F2ILa [R-3m, rhombohedral], -1.5% biaxial strain in the (0001) plane; r²SCAN+D3(BJ); strain along the (0001) plane normal 0.758 %
Ag3C6CdKN6 [P312, trigonal], +0.5% biaxial strain in the (0001) plane; r2SCAN; strain along the (0001) plane normal -0.300 %
Cu2In3Ti3 [P-62m, hexagonal], -0.8% biaxial strain in the (0001) plane; PBEsol; strain along the (0001) plane normal 0.953 %
HfSe6TaZr [P3m1, trigonal], -0.5% biaxial strain in the (0001) plane; r²SCAN+D3(BJ); strain along the (0001) plane normal 0.219 %
Co2FeNi2 [R3m, rhombohedral], -1.5% biaxial strain in the (0001) plane; PBEsol; strain along the (0001) plane normal 0.712 %
Ba6N6ORe2 [R-3, rhombohedral], -0.8% biaxial strain in the (0001) plane; PBEsol; strain along the (0001) plane normal 0.656 %
Se5Te3W4 [P3m1, trigonal], -1% biaxial strain in the (0001) plane; r²SCAN+D3(BJ); strain along the (0001) plane normal 0.423 %
CuInSi2O6 [R3], +0.5% biaxial strain in the (0001) plane; HSE06; strain along the (0001) plane normal -0.327 %
NbSe2Te2W [P3m1, trigonal], +1% biaxial strain in the (0001) plane; r²SCAN+rVV10; strain along the (0001) plane normal -0.458 %
CoIr2Zr4 [R-3m, rhombohedral], +1% biaxial strain in the (0001) plane; PBEsol; strain along the (0001) plane normal -1.294 %
KRuBi2O6 [R3], -2.4% biaxial strain in the (0001) plane; PBEsol; strain along the (0001) plane normal 3.134 %
β-As2Te3 [R-3m], +1.5% biaxial strain in the (0001) plane; HSE06+D3; strain along the (0001) plane normal -1.884 %
AsHSr [R3m, rhombohedral], -1.5% biaxial strain in the (0001) plane; HSE06; strain along the (0001) plane normal 1.136 %
BaGe7P12 [R-3], -2% biaxial strain in the (0001) plane; r2SCAN; strain along the (0001) plane normal 0.954 %
AlBGa2P3Sb [P3m1, trigonal], +1.5% biaxial strain in the (0001) plane; r2SCAN; strain along the (0001) plane normal -0.565 %
ScGe2SbTe5 [P3m1], +1% biaxial strain in the (0001) plane; r²SCAN+rVV10; strain along the (0001) plane normal -0.817 %
CoGeRhTi [R3m, rhombohedral], -1.6% biaxial strain in the (0001) plane; PBEsol; strain along the (0001) plane normal 1.475 %
O12Sc6W [R-3, rhombohedral], +1.2% biaxial strain in the (0001) plane; HSE06; strain along the (0001) plane normal -0.837 %
Ga2Mo [P6_222, hexagonal], +1.5% biaxial strain in the (0001) plane; r2SCAN; strain along the (0001) plane normal -0.588 %
AlGa3PSb3 [R3m, rhombohedral], +1% biaxial strain in the (0001) plane; r2SCAN; strain along the (0001) plane normal -0.475 %
V4ZrS10 [P-3m1], -3% biaxial strain in the (0001) plane; r²SCAN+rVV10; strain along the (0001) plane normal 1.966 %
Pt3Se10SnZr [P3m1, trigonal], +1.6% biaxial strain in the (0001) plane; r²SCAN+D3(BJ); strain along the (0001) plane normal -2.093 %
NbS2Se2Sn [P-3m1, trigonal], -0.5% biaxial strain in the (0001) plane; r²SCAN+D3(BJ); strain along the (0001) plane normal 0.351 %
ScV2 [P6/mmm, hexagonal], +1% biaxial strain in the (0001) plane; r2SCAN; strain along the (0001) plane normal -0.703 %
Bi3S2SbTe4 [R3m, rhombohedral], -2.4% biaxial strain in the (0001) plane; HSE06+D3; strain along the (0001) plane normal 2.436 %
MoSe4Te2W2 [P3m1, trigonal], -0.75% biaxial strain in the (0001) plane; HSE06+D3; strain along the (0001) plane normal 0.256 %
CuNi2Sn4 [R-3m, rhombohedral], +2% biaxial strain in the (0001) plane; r2SCAN; strain along the (0001) plane normal -1.387 %
LaCoO3 [R-3c], +1% biaxial strain in the (0001) plane; r2SCAN; strain along the (0001) plane normal -0.776 %
Zr2HfS2Se4 [P3m1], -0.75% biaxial strain in the (0001) plane; r²SCAN+rVV10; strain along the (0001) plane normal 0.360 %
Ge3Si10Sn [R3m, rhombohedral], +2% biaxial strain in the (0001) plane; r2SCAN; strain along the (0001) plane normal -0.747 %
BaGeIrO6 [P312, trigonal], +1% biaxial strain in the (0001) plane; r2SCAN; strain along the (0001) plane normal -0.947 %
Pd2Zn3 [P-3m1, trigonal], +3% biaxial strain in the (0001) plane; r2SCAN; strain along the (0001) plane normal -1.832 %